Simulation summary

[DFT (PBE)] TaNbN2 [Imm2]: mean atomic volume = 10.9 A^3/atom
[DFT (PBEsol)] monoclinic Ge1 O6 Si2 [C2, #5], -1.5% uniaxial strain along [001] (remark: doubtful): hole effective mass m_h* harmonically averaged over directions = 3.252 mₑ
[DFT (LDA)] MgB2H8 [P42nm], +1% biaxial strain in the (100) plane: m_e* = 0.52 mₑ
[PET-OMAD-S (machine-learned potential)] tetragonal Al2 Co1 Ni1 [P4/mmm, #123], at 1.5 GPa (remark: without LO-TO splitting): ω_max(Γ) = 379 1/cm